Calculated properties

Formula & Symmetry & System & Theory & Volume per atom [Å3/atom] \\
\hline
HfTiSi & P4/nmm & +1.6% uniaxial strain along [110] & LDA & 16.5 \\
LaInSb2Te6 & Imm2 & - & SevenNet-l3i5 (machine-learned potential) & 34.8 \\
orthorhombic CrHf2N3 & Immm, orthorhombic & -0.75% (001) biaxial strain & PBEsol & 10.5 \\
rhombohedral Zn7S2Se3Te2 & R3m, rhombohedral & - & Stillinger-Weber (force field) & 23.8 \\
trigonal PtSnTiSe6 & P3m1, trigonal & +2.4% (0001) biaxial strain & r²SCAN+D3(BJ) & 23.7 \\
tetragonal ordered Ti3Mo0.5W0.5Co2 & I4/mmm, tetragonal & - & PBEsol & 13.6 \\
tetragonal TlPdMg4 & I422, tetragonal & - & PBEsol & 21.0 \\
ZrAl2Ge & I4/mmm & - & rev-vdW-DF2 & 17.5 \\
tetragonal AlHg2CuSe4 & I-42m, tetragonal & - & PET-OMat-S (machine-learned potential) & 26.2 \\
tetragonal Zn2AgRu & P4/mmm, tetragonal & - & vdW-DF3-opt1 & 14.0 \\
rhombohedral ordered ScSi0.5Ge0.5Se3 & R3, rhombohedral & -3% (0001) biaxial strain & LDA & 22.1 \\
Ga4Sn2TeS & I-4 & - & HSE06 & 27.6 \\